{"compound": "monoclinic ZnBe2Se3", "space_group": "Cc, No. 9", "system": "antimony-for-selenium substitution (site 1 of 3), 1 in 18", "method": "mBJ", "total spin magnetic moment of the cell [μ_B]": 1, "maximum site-projected spin moment [μ_B]": 0.265}
{"compound": "beta′-molybdic oxide", "system": "ruthenium-for-molybdenum substitution (site 2 of 2), 1 in 8", "method": "r2SCAN", "total spin magnetic moment of the cell [μ_B]": 2}
{"compound": "orthorhombic Fe5As(010)", "space_group": "Cmmm, No. 65", "system": "17.8 Å film", "method": "LDA", "D(E) averaged from about 0.2 eV below to about 0.2 eV above E_F [states/eV per atom]": 0.953, "near-E_F spin polarization [%]": -5.16, "maximum site-projected spin moment [μ_B]": 2.609}
{"compound": "tetragonal ordered AlSb0.5P0.5", "space_group": "P-4m2, No. 115", "method": "HSE06", "isotropic shear modulus μ (Hill approximation) [GPa]": 40.50, "Young's modulus (Voigt–Reuss–Hill average) [GPa]": 102.0, "ΔE_mix vs. F-43m AlP and F-43m AlSb [meV per atom]": 78.37, "Poisson's ratio ν_H in the Hill approximation": 0.260, "polycrystalline longitudinal elastic wave velocity v_l [km s⁻¹]": 5.978, "S-wave velocity of the polycrystalline material [km s⁻¹]": 3.406}
{"compound": "Mg3Si2", "system": "(100) surface slab, about 8 Å thick, with In for the outermost Mg", "method": "PBEsol", "mean nearest-neighbour distance [angstrom]": 2.598, "thickness between the outermost atoms [angstrom]": 6.995, "nearest-neighbour distance from a substitution site to the rest of the slab [angstrom]": 2.761}
{"compound": "CsCl-type ruthenium monoaluminide", "system": "antimony-for-ruthenium substitution, 1 in 16", "method": "PBEsol", "D(E) averaged from about 0.4 eV below to about 0.4 eV above E_F [states/eV per atom]": 0.610}
{"compound": "CsCaSbCl6", "space_group": "P312", "system": "(11-20) surface, 10.5 Å film", "method": "HSE12", "ionization potential (IP) [eV]": 7.50}
{"compound": "monoclinic RuTaSi(010)", "space_group": "P2_1/m, No. 11", "system": "7.4 Å film", "method": "vdW-DF2", "work function [eV]": 4.83}
{"compound": "tetragonal VCs2F4(100)", "space_group": "I4/mmm, No. 139", "system": "10.6 Å film", "method": "PBEsol", "remark": "not the ground state", "net spin moment [Bohr magnetons per atom]": 0.43}
{"compound": "hexagonal GaZnTa4C2", "space_group": "P-6m2, No. 187", "method": "HISS+SOC", "D(E) averaged from about 0.2 eV below to about 0.2 eV above E_F [states/eV per atom]": 0.308}
{"compound": "tetragonal ordered In0.8Ga0.2As0.2Sb0.8", "space_group": "I-4m2, No. 119", "method": "PBEsol", "c44 [GPa]": 29.29, "Poisson's ratio ν_H in the Hill approximation": 0.290, "calculated Vickers hardness (empirical relation) [GPa]": 3.421, "polycrystalline longitudinal elastic wave velocity v_l [km s⁻¹]": 3.683, "S-wave velocity of the polycrystalline material [km s⁻¹]": 2.003, "Debye temperature Θ_D from the average sound velocity [K]": 209.4}
{"compound": "sudovikovite (platinum(IV) selenide)", "system": "beryllium-for-platinum substitution, 1 in 9", "method": "r2SCAN", "D(E) averaged from about 0.4 eV below to about 0.4 eV above E_F [states/eV per atom]": 0.234}
{"compound": "ordered Hf0.6Zr0.4Se2", "system": "neutral selenium vacancy (site 3 of 5) in a sheet, 30-atom cell", "method": "PBEsol", "thickness between the outermost atoms [angstrom]": 3.571, "mean outward NN displacement Δr around the defect [angstrom]": 0.377, "maximum displacement of a host atom from its unrelaxed position [angstrom]": 0.404}
{"compound": "rhombohedral AuPtRh2Mg4", "space_group": "R-3m, No. 166", "method": "HSE06", "remark": "doubtful: it includes the strain energy of another functional's geometry", "formation enthalpy [eV atom⁻¹]": -0.76}
{"compound": "monoclinic Ni3Co5Si4", "space_group": "Pm, No. 6", "method": "HSEsol+SOC", "D(E) averaged from about 0.4 eV below to about 0.4 eV above E_F [states/eV per atom]": 0.378}
{"compound": "orthorhombic CaTiO3", "space_group": "Pnma", "system": "P substituting for O (5-fold site), 1 in 24", "method": "r2SCAN+rVV10", "total spin magnetic moment of the cell [μ_B]": 1, "maximum site-projected spin moment [μ_B]": 0.425}
{"compound": "rhombohedral LaCsSTe(11-20)", "space_group": "R3m, No. 160", "system": "6.7 Å film", "method": "HSE06", "E_surf [J/m^2]": 0.46}
{"compound": "orthorhombic WV2Si6", "space_group": "C222, No. 21", "method": "vdW-DF3-opt1", "theoretical bandgap energy [eV]": 0.00}
{"compound": "orthorhombic Pd3Rb2S4", "space_group": "Fddd, No. 70", "method": "r2SCAN", "formation enthalpy [eV atom⁻¹]": -0.88}
{"compound": "In2Sc3Se6", "system": "(010) surface slab, about 12 Å thick (on the ordered crystal's own axes), with Al for the outermost In", "method": "HSE06", "D(E) averaged from about 0.2 eV below to about 0.2 eV above E_F [states/eV per atom]": 0.254}
{"compound": "tetragonal AlZn2Sc2(100)", "space_group": "P4/mbm, No. 127", "system": "13.4 Å film", "method": "r2SCAN", "D(E) averaged from about 0.2 eV below to about 0.2 eV above E_F [states/eV per atom]": 0.707}
{"compound": "SrCuO2", "space_group": "Cmcm", "system": "(100) surface, 7.2 Å film", "method": "HISS", "work function [eV]": 2.08}
{"compound": "La3RhIn4", "space_group": "Im-3m", "method": "SevenNet-l3i5 (machine-learned potential)", "V/N [Å³/atom]": 27.9}
{"compound": "orthorhombic Sn3Mg4", "space_group": "Immm, No. 71", "method": "LDA", "D(E) averaged from about 0.2 eV below to about 0.2 eV above E_F [states/eV per atom]": 0.388}
{"compound": "rhombohedral AlZn2Au4Mg", "space_group": "R-3m, No. 166", "system": "lead-for-aluminum substitution, 1 in 4", "method": "r2SCAN+rVV10", "substitution energy E_sub [eV]": 1.66}
{"compound": "rhombohedral NbTaTi2C3(11-20)", "space_group": "R3m, No. 160", "system": "6.2 Å film", "method": "r2SCAN", "theoretical bandgap energy [eV]": 0.00}
{"compound": "tetragonal ScYAs", "space_group": "P4/nmm, No. 129", "method": "PBEsol", "c33 [GPa]": 185.4, "c44 [GPa]": 55.67, "Poisson's ratio ν_H in the Hill approximation": 0.221, "polycrystalline longitudinal elastic wave velocity v_l [km s⁻¹]": 5.543, "S-wave velocity of the polycrystalline material [km s⁻¹]": 3.317, "Debye temperature Θ_D from the average sound velocity [K]": 393.1}
{"compound": "tetragonal AgRh3Sr2Sb4", "space_group": "P-4m2, No. 115", "system": "ruthenium-for-rhodium substitution (4-fold site), 8.33% Ru", "method": "PBEsol", "D(E) averaged from about 0.4 eV below to about 0.4 eV above E_F [states/eV per atom]": 0.566}
{"compound": "trigonal Mo3TiSe2Te6", "space_group": "P3m1, No. 156", "system": "neutral molybdenum vacancy (site 3 of 3), 36-atom cell, from the pure elements", "method": "PET-OMAD-S (machine-learned potential)", "remark": "doubtful: it includes the strain energy of another functional's geometry", "formation enthalpy [eV]": 2.86}
{"compound": "tetragonal W2V(001)", "space_group": "I4/mmm, No. 139", "system": "18.5 Å film", "method": "HSE06", "D(E) averaged from about 0.2 eV below to about 0.2 eV above E_F [states/eV per atom]": 0.716}
{"compound": "tetragonal ordered LaPd2As1.5P0.5", "space_group": "P-4m2, No. 115", "system": "neutral palladium vacancy (site 3 of 3), 40-atom cell, from the pure elements", "method": "r2SCAN+D3(BJ)-ATM", "formation enthalpy [eV]": 1.58}
{"compound": "rhombohedral Sn2Ag4Se5(10-11)", "space_group": "R-3m, No. 166", "system": "7.2 Å film", "method": "r2SCAN+D3(BJ)-ATM", "work function [eV]": 5.28}